First-principles data

We ran HISS on a dangling bond of Si3≡C• type near the SiO2 interface with both polar faces of 4H-SiC (model 2) (at a depth of 1.0 Å in 4H-SiC, measured from interface 2 between its C face (000-1) and SiO2) (remark: one site in one model; the same calculation in HSE06 failed its lab check) and found that its (0/-1) charge transition level above the VBM of 4H-SiC is 1.99 eV.
When a near-interface oxygen vacancy at Al2O3/4H-SiC(0001) (4H-SiC(0001)/a-Al2O3, Si face, interface 1, 3.4 Å into a-Al2O3, site coordinated by 3 Al) is calculated with TASK (remark: one site in one model; a metastable level in HSE06; includes a wider rearrangement of the stack; not converged with the cell's size; a lower structure may be missing; the same calculation in HSE06 missed its lab check), the (+2/+1) charge transition level above the VBM of 4H-SiC is 2.77 eV.